DFT results

Formula	Space group	Case	Theory	Remark	Result
In₇GaP₈	No. 8	-	DFT (PBEsol)	-	calculated largest energy gap near the Fermi level 0.578 eV; calculated occupied-unoccupied gap 0.578 eV
NbCoAl	I4mm	Ta substituting for Nb, 1 in 9	DFT (r2SCAN)	-	energy of substitution 0.05 eV
GdTl9Te6	I4/m	Cd substituting for Tl (9-fold site), 1 in 18	hybrid DFT (HSE06)	doubtful	total spin magnetic moment of the cell 14 Bohr magnetons; largest on-site spin moment 7.083 Bohr magnetons
Hf₅ZrRuS	No. 1	-	DFT (r2SCAN)	-	DOS near EF (about ±0.4 eV) 0.592 states/eV per atom; mixing energy relative to Zr₆RuS and Hf₆RuS in the P1̄ structure 9.407 meV atom⁻¹